First-principles data

Crystal; System; Theory; Remark; Result
step in which adsorbed CCHCHCHCHC and adsorbed O react to give adsorbed CCHCHCCHC and adsorbed OH on Rh(111); -; RPBE//rev-vdW-DF2; not checked against measurements; reaction energy for separately adsorbed reactants and products 0.59 eV
H-transfer step from adsorbed SiHOH to the Ru(10-11) surface, SiHOH* → SiOH* + H*; -; rev-vdW-DF2; not checked against measurements; reaction energy for separately adsorbed reactants and products -0.88 eV
reaction NbCp(CO)2* → NbCp(CO)* + CO* on Si-terminated NbSi2(10-12); -; rev-vdW-DF2; "this method puts whole depositions too far uphill; the surface itself rearranges"; reaction energy for separately adsorbed reactants and products -0.51 eV
F-transfer step from adsorbed WOF to the W(110) surface, WOF* → WO* + F*; -; RPBE//rev-vdW-DF2; this method puts whole depositions too far uphill; reaction energy for separately adsorbed reactants and products 1.24 eV
bare GaAs(110); "reaction Ga(CH3)3(g) → Ga(CH3)2* + CH3* (dissociative adsorption; Ga(CH3)2 goes to the As atom and CH3 to the Ga atom) at two top atoms that surface each other across a trough (bare Ga and bare As), surface supercell of 1.35 nm²"; RPBE//r2SCAN+rVV10; not checked against measurements; reaction energy from separated reactants to product 0.10 eV
clean TiN(100) surface; "reaction toluidine → C7H8N* + H* (by N-H scission, with the H going to the surface's N; toluidine = p-toluidine), supercell area of 1.16 nm²"; optB88-vdW//r2SCAN+rVV10; not checked against measurements; ΔE, separated reactants → adsorbed products -0.71 eV
fragmentation of adsorbed Al(C₂H₅)F into AlF and C₂H₅ adspecies on Al-terminated Al₃Ti(110); -; optB88-vdW//rev-vdW-DF2; this method puts whole depositions too far uphill; reaction energy for separately adsorbed reactants and products 0.60 eV
surface reaction N₂H₄(ads) → 2 NH₂(ads) on Mo(110) with NH preadsorbed at a coverage of 12.5 nm⁻²; A = 1.12 nm²; RPBE//rev-vdW-DF2; not checked against measurements; reaction energy for separately adsorbed reactants and products -2.04 eV
reaction W(cyclo[CCHCHCHCHCH])* → W* + cyclo[CCHCHCHCHCH]* on Si-terminated tetragonal WSi2(112); -; r2SCAN+rVV10//rev-vdW-DF2; this method puts whole depositions too far uphill; reaction energy for separately adsorbed reactants and products 1.94 eV
OH-terminated amorphous SiO₂ (4.1 OH/nm²); "reaction O-H* + O-TaCl4* → (O)2TaCl3* + HCl (later ligand exchange; following O-H* + TaCl5 → O-TaCl4* + HCl; the grafted Ta is bonded to one O and one OH of the surface), surface supercell of 1.45 nm²"; r2SCAN+rVV10; "not checked against measurements; one patch of a glass that a learned potential made"; "energy of reaction to the separated products 0.90 eV; energy of reaction to the separated products, best of the sites examined 0.72 eV; reaction energy to the adsorbed products, before desorption 0.43 eV; energy needed to release the adsorbed product into the gas phase 0.48 eV"
dissociation of adsorbed CH₃CH₂NHCH₃ into adsorbed CH₃CHNHCH₃ and an adsorbed H atom on Ni-terminated δ-Ni₂Si(100) (axes b < a < c); -; rev-vdW-DF2; not checked against measurements; reaction energy for separately adsorbed reactants and products 0.47 eV
a-HfO₂ with a surface OH coverage of 6.7 per nm²; "reaction [C2H5O]* + Hf(OtBu)4 → OtBu* + [C2H5O]Hf(OtBu)3 (Hf(OtBu)4 = tetrakis(tert-butoxo)hafnium) at a full inhibitor layer of ethanol (bound by EtOH + OH* → C2H5O* + H2O; 5.9 per nm²), supercell area of 1.19 nm²"; rev-vdW-DF2//r2SCAN+rVV10; "not checked against measurements; in the adsorbed product the ligand only bridges to the surface; one patch of a glass that a learned potential made"; ΔE, separated reactants → adsorbed products 1.80 eV
otherwise clean Si (001)-2×1 surface with −3.0% in-plane lattice strain; "reaction SiH2* → SiH* + H* (decomposition of an adsorbed fragment; the group's H moves to a surface Si atom that is bonded to its site) bridging neighbouring atoms of two dimers in one row (Si and Si), surface supercell of 2.22 nm²"; rev-vdW-DF2//r2SCAN+rVV10; "not checked against measurements; a state with two lone dangling bonds may have a lower, spin-polarized form; its electronic state is in doubt"; reaction energy 0.11 eV
surface reaction CCHCHCHCC_ads → CCCHCHCC_ads + H_ads on NiAl(110), Al/Ni termination; -; rev-vdW-DF2; not checked against measurements; reaction energy for separately adsorbed reactants and products 0.17 eV
hydrogenated amorphous silicon carbonitride (SiCN:H) with 39% H (modelled as Si36N22C28H54); reaction Si-CH3 + HF → Si-F + CH4 of one molecule with one Si-CH3 bond, mean over 3 typical bonds; r2SCAN+rVV10; "this method missed its lab check on reaction energies; the glass is a bond-switching model"; final-state energy relative to the free reactant molecule and pristine glass (by-product in the gas phase, negative if exoergic) -1.69 eV
reaction Rh(C2H4)2(Cp)* → Rh(C2H4)2* + (Cp)* on Al/Rh-terminated RhAl(110); -; RPBE//rev-vdW-DF2; this method puts whole depositions too far uphill; reaction energy for separately adsorbed reactants and products -0.77 eV